Q: What does RPBE give for Ba₂ZrSnO₆ (#225)?
A: The energy of formation is -2.6 eV/atom.

Task: estimate the PBE result for Pd₄InBi (#187) (at 8 GPa).
Answer: density of states within about 0.2 eV of the Fermi level 0.475 states/eV per atom

Task: estimate the PBE result for B₃Al₂P₅ (#160).
Answer: volume 15 Å³/atom

Task: estimate the LDA result for PbF2 (Fm-3m) (at 2.5 GPa).
Answer: mean electron mass 0.67 m_e